DFT-PBEsol predicts that tetragonal Ba2ZrTiO6 in P4/mmm (under an applied pressure of 4 GPa) has a V/N of 13.4 Å³/atom.